| Formula | System | Method | Remark | Thermochemical threshold energy at 0 K [eV] |
|---|---|---|---|---|
| gas-phase electron–TaH<sub>2</sub>Cl<sub>3</sub> collision process yielding the TaH<sub>2</sub>Cl<sub>2</sub>⁺ fragment ion, a neutral Cl atom and 2 free electrons | - | PBE0-D3(BJ)//ωB97X-D3(BJ) | not checked against measurements | 11.90 |
| the gas-phase dissociative electron attachment e⁻ + InMe(acac) → In(acac)⁻ + CH3 | acac: acetylacetonato | PBE0-D3(BJ)//ωB97X-D3(BJ) | not checked against measurements | 0.65 |
| gas-phase ion-pair formation e⁻ + HfPh(OMe)3 → Hf(OMe)3⁺ + Ph⁻ + e⁻ | - | ωB97M-V//ωB97X-D3(BJ) | not checked against measurements | 8.71 |
| reaction BeCl(g) + e⁻ → Be⁺(g) + Cl⁻(g) + e⁻ | - | ωB97M-V//ωB97X-D3(BJ) | not checked against measurements | 9.30 |